Crystal & Space group & Method & Voigt–Reuss–Hill shear modulus [GPa] & VRH Young's modulus [GPa] & Poisson's ratio (Voigt–Reuss–Hill average) & Polycrystalline longitudinal elastic wave velocity v_l [km/s] & Polycrystalline transverse sound velocity [km/s] & Debye temperature from elastic constants [K] \\
\hline
orthorhombic Pd₃Mg₅ & No. 65 & MACE-MPA-0 (machine-learned potential) & 25.95 & 69.28 & 0.335 & 4.455 & 2.219 & 286.3 \\